First-principles data

Formula	Space group	Method	Remark	Excess enthalpy over a mechanical mixture of P4/mmm HfTi2In and P4/mmm HfZr2In [meV/atom]
orthorhombic Hf2Zr3TiIn2	Fmmm	vdW-DF-cx	doubtful: it includes the strain energy of another functional's geometry	12.39